DFT results

Crystal; Space group; System; Method; Remark; Result
ψ-Au3In2; -; +2.4% equibiaxial strain in (0001), other strain components zero; DFT (PBE); -; "mean distance to the closest neighbouring atom 2.862 Å; minimum first-shell coordination distance d_min of In 2.829 Å; first-shell In bond distance (max.) 3.511 Å"
MnBi2Te4; -; sheet, +3% biaxial strain in its plane; DFT (PBE); -; "mean distance to the closest neighbouring atom 3.034 Å; thickness between the outermost atoms 10.56 Å; minimum first-shell coordination distance d_min of Mn 2.976 Å; first-shell Mn bond distance (max.) 2.976 Å"
GeSi2N4; Pm; +1.5% shear strain between [010] and [100]; DFT (PBE); -; "mean distance to the closest neighbouring atom 1.763 Å; minimum first-shell coordination distance d_min of N 1.727 Å; first-shell N bond distance (max.) 1.849 Å"
InSb3Te6; -; two-dimensional (2D) nanosheet, lattice fixed to that of BiSb3Te6; DFT (PBE); -; "mean distance to the closest neighbouring atom 3.017 Å; thickness between the outermost atoms 7.292 Å; mean distance between the indium site and the 6 closest atoms 3.060 Å"
Mn3CuAs2; No. 99; uniaxial strain ∥ [110]: +3.6%, transverse dimensions constant; DFT (PBEsol); -; "mean distance to the closest neighbouring atom 2.430 Å; minimum first-shell coordination distance d_min of As 2.422 Å; first-shell As bond distance (max.) 2.711 Å"
GaB4P5; No. 8; +3.6% shear, axes [001] and [010]; DFT (PBE); -; "mean distance to the closest neighbouring atom 2.006 Å; minimum first-shell coordination distance d_min of B 1.961 Å; first-shell B bond distance (max.) 2.031 Å"
PbHgSeTe; No. 186; +2.4% equibiaxial strain in (0001), other strain components zero; PBE+D3(BJ); -; "mean distance to the closest neighbouring atom 2.833 Å; minimum first-shell coordination distance d_min of Se 2.617 Å; first-shell Se bond distance (max.) 2.617 Å"
PdO8ICl; No. 146; lattice fixed to that of NiO8ICl; r2SCAN+rVV10; -; "mean distance to the closest neighbouring atom 1.665 Å; mean distance between the palladium site and the 6 closest atoms 2.169 Å"
Hf2TiTaO8; P2; on the lattice of Hf2TiVO8; DFT (PBEsol); -; "mean distance to the closest neighbouring atom 1.953 Å; mean distance between the tantalum site and the 6 closest atoms 1.970 Å"
W4Mo3N7; No. 187; +2.4% equibiaxial strain in (11-20), other strain components zero; r2SCAN meta-GGA; -; "mean distance to the closest neighbouring atom 2.192 Å; minimum first-shell coordination distance d_min of Mo 2.263 Å; first-shell Mo bond distance (max.) 2.343 Å"
Sn2WMoS8; No. 25; -4.5% equibiaxial strain in (100), other strain components zero; rVV10; -; "mean distance to the closest neighbouring atom 2.459 Å; minimum first-shell coordination distance d_min of Sn 2.646 Å; first-shell Sn bond distance (max.) 2.712 Å"
LuAgOS; No. 119; -; DFT (PBE); doubtful; "mean distance to the closest neighbouring atom 2.455 Å; c lattice constant 10.69 Å"
Y2O3; No. 11; +1.5% equibiaxial strain in (010), other strain components zero; r2SCAN meta-GGA; -; "mean distance to the closest neighbouring atom 2.268 Å; minimum first-shell coordination distance d_min of O 2.219 Å; first-shell O bond distance (max.) 2.759 Å"
Cs2Ge2Cl3Br3; P4mm; on the lattice of Cs2Sn2Cl3Br3; DFT (PBEsol); -; "mean distance to the closest neighbouring atom 2.877 Å; mean distance between the germanium site and the 6 closest atoms 2.834 Å"
KAlMo2O8; No. 164; +2.4% equibiaxial strain in (0001), other strain components zero; DFT (PBE); -; "mean distance to the closest neighbouring atom 1.890 Å; minimum first-shell coordination distance d_min of K 3.017 Å; first-shell K bond distance (max.) 3.895 Å"
Lu3CuS3Te2; No. 189; +3% equibiaxial strain in (10-10), other strain components zero; DFT (PBE); -; "mean distance to the closest neighbouring atom 2.524 Å; minimum first-shell coordination distance d_min of Te 2.998 Å; first-shell Te bond distance (max.) 3.019 Å"
WMo3; P2/m; +2.4% uniaxial strain along [001], other dimensions held; r2SCAN meta-GGA; -; "mean distance to the closest neighbouring atom 2.737 Å; minimum first-shell coordination distance d_min of W 2.737 Å; first-shell W bond distance (max.) 2.784 Å"
TiS2; -; two-dimensional (2D) nanosheet, lattice fixed to that of TiSe2; DFT (PBEsol); -; "mean distance to the closest neighbouring atom 2.426 Å; thickness between the outermost atoms 2.753 Å; mean distance between the sulfur site and the 3 closest atoms 2.426 Å"
TiWO5; Amm2; +2.4% biaxial strain in the (010) plane, other dimensions held; DFT (PBE); -; "mean distance to the closest neighbouring atom 1.922 Å; first-shell W bond distance (max.) 2.058 Å"
AuAg3; No. 65; +2.4% shear, axes [010] and [100]; DFT-LDA; -; "mean distance to the closest neighbouring atom 2.817 Å; minimum first-shell coordination distance d_min of Au 2.817 Å; first-shell Au bond distance (max.) 2.865 Å"
layered perovskite Sr2RuO4; No. 139; +1.5% shear, axes [100] and [001]; DFT (PBE); -; "mean distance to the closest neighbouring atom 2.132 Å; minimum first-shell coordination distance d_min of Ru 1.942 Å; first-shell Ru bond distance (max.) 2.096 Å"
InGaO3; No. 148; uniaxial strain ∥ [1-100]: -2.4%, transverse dimensions constant; DFT (PBE); -; "mean distance to the closest neighbouring atom 1.988 Å; minimum first-shell coordination distance d_min of O 1.955 Å; first-shell O bond distance (max.) 2.299 Å"
TiSeTe; -; two-dimensional (2D) nanosheet, lattice fixed to that of HfSeTe; DFT (PBEsol); -; "mean distance to the closest neighbouring atom 2.636 Å; thickness between the outermost atoms 3.066 Å; mean distance between the titanium site and the 6 closest atoms 2.681 Å"
SnHf5N8; No. 166; -3% equibiaxial strain in (0001), other strain components zero; DFT (PBE); -; "mean distance to the closest neighbouring atom 2.074 Å; minimum first-shell coordination distance d_min of Hf 2.039 Å; first-shell Hf bond distance (max.) 2.161 Å"